DFT results

B2Nb2OS7 (Cm) by PBEsol => mean O NN distance 1.397 angstrom, mean S NN distance 1.927 angstrom
Li2N2O5S (C2) by LDA => mean O NN distance 1.249 angstrom, mean S NN distance 1.658 angstrom